Computed values

formula	system	functional	remark	result
α-cristobalite SiO2(101) with 4.9 single silanols per nm²	C atom (in C7H19HfN2O; bonded to 3 H and O) of the adsorbed product of the step O-Hf(NEtMe)3* + MeOH → O-Hf(NEtMe)2(OMe)* + HNEtMe (earlier: Hf(NEtMe)4 binds at O-H and loses NEtMe as HNEtMe), coverage 0.61 per nm²	PBEsol ΔSCF on r2SCAN+rVV10 geometries	not checked against measurements; the product may have lower forms	C 1s ΔBE vs. C bonded to 3 H and O in MeOH gas -0.94 eV
H/Ru(0001) (1 ML, fcc hollow)	C atom (in C11H24HfN3, which has no bond to the surface; bonded to 3 H and N; 7.1 Å above the adsorbate-free surface's top heavy atom; one of 5 alike) of reacted HfCp(NMe2)3 (turned into C11H24HfN3 (with H from the slab, with no bond to the surface)), adsorbed at a surface density of 0.99 × 10¹⁴ per cm²	RPBE ΔSCF on r2SCAN+rVV10 geometries	not checked against measurements; other products may be lower; the hole is probably overscreened in this small cell; a charge-transfer final state, so the main line may lie higher	C 1s core-level shift relative to C bonded to 3 H and N in gas-phase HfCp(NMe2)3, with the work function of the adsorbate-free surface added 1.24 eV
hydroxylated monoclinic HfO2(-111), with 2.3 terminal OH and 2.3 bridging OH per nm²	C atom (in C6H16HfN2; bonded to 2 H, N and C; C-N 1.45 Å, C-C 1.52 Å) of the adsorbed product of the step O-H* + O-Hf(NEtMe)3* → (O)2Hf(NEtMe)2* + HNEtMe (earlier: Hf(NEtMe)4 binds at O-H and loses NEtMe as HNEtMe), coverage 0.76 per nm²	PBEsol ΔSCF on r2SCAN+rVV10 geometries	not checked against measurements; the product may have lower forms	C 1s BE shift from C with 2 H, N and C as bonded neighbors in TEMAH vapor -0.14 eV